Calculated properties

LDA gives CaAgGaSb$_{2}$ (P3m1) (under biaxial strain of +1% in the (0001) plane) a theoretical band gap of 0.00 eV.

HSE06@PBE predicts that KCaI$_{3}$ (P4/mbm) (fixed KSrI$_{3}$ cell) has a theoretical band gap of 4.33 eV.

PBEsol predicts that a sheet of WS$_{2}$ (under an in-plane biaxial strain of -2%) has a theoretical band gap of 1.98 eV.

PBE gives K2OsCl4Br2 (Imm2) (at 0.5 GPa) a theoretical band gap of 0.00 eV.